First-principles data

The ligand transfer Cl* + CH3COOH → CH3COO* + HCl, which hands CH3COO to a top Cu atom (originally bonded to 3 Cl) on CuCl(110) (1.60 nm² cell) was studied in ωB97M-V//r2SCAN+rVV10 (remark: not checked against measurements; the ligand ends on another atom; the product has a lower form; the whole slab distorted, so it may not be the real surface), where its reaction energy from the separated reactants to the separated products equals 1.11 eV.
Within r2SCAN+rVV10, the band of the antisymmetric C-H stretch of CH3 bonded to Al (2 modes per cell) at the reacting site after the step AlMe3 → AlMe2* + Me* on Ru(0001)-(2×2)-O (hcp hollow, 1/4 ML) (cell area 1.0 nm²) (remark: the product may have lower forms) is found to have an avg. bond length (stretching bonds) of 1.095 Å and a Cartesian harmonic force constant k coupling the two atoms along their bond of 29.9 eV/Å².
The Si_Hf defect in hafnium zirconate (Pc) (spin-polarized, total moment 0 μB at charge state 0 and 1 μB at charge state -1, not the lowest-energy structure but a metastable one at charge state 0) was studied in DD-r2SCAN (remark: other motions may carry the capture; the host also self-traps holes; from an extrapolated curve; such barriers missed their lab check, and real ones can be far lower), where its Marcus barrier for hole capture in charge state -1 equals 1.17 eV.
interstitial N at the (211) twin boundary in C11b MoSi2 (one solute atom per 0.85 nm²) was studied in DFT (r2SCAN) (remark: not checked against measurements), where its Rice-Wang change in work of separation per solute atom, solute left in its as-cleaved position (negative if embrittling) equals -1.40 eV, its ΔW_sep (solute at its as-cleaved surface site) equals -0.26 J/m2 and its E_seg^FS of an interstitial solute from bulk MoSi2, solute kept at its as-cleaved position (negative = bound) equals -3.77 eV.